Computed values

Task: estimate the r²SCAN result for an O atom (bonded to 3 In and 1 Zn at 2.03 to 2.26 Å) in amorphous InGaZnO4 of low density (5.24 g/cm³) (defect-free, quenched sample 5) (remark: such values missed their lab check; a learned potential made the glass).
Answer: quadrupole coupling C_Q of ¹⁷O -2.59 MHz and field-gradient asymmetry η 0.80